Computed values

compound	system	method	remark	result
α-quartz SiO2(10-10) with 7.6 vicinal silanols per nm²	etch step (*O)2SiF2 + Cl2(g) → (*O)SiClF2 + *OCl (Cl2 breaking the Si-O back bond; once the site has reacted with 1 HF), 1.31 nm² cell	r2SCAN+rVV10	-	length of the new Si-Cl bond in the product 2.04 Å; length of the new O-Cl bond in the product 1.70 Å
(2×1)-reconstructed Si(100) carrying one Cl on every dimer atom	etch step (*Si)2(*SiCl)SiCl + Cl(g) → (*Si)(*SiCl)SiCl2 + *Si• (Cl• breaking the Si-Si back bond; biaxially strained by -2%), A = 1.14 nm² per surface cell	r2SCAN+rVV10	its electronic state is in doubt	length of the new Si-Cl bond in the product 2.09 Å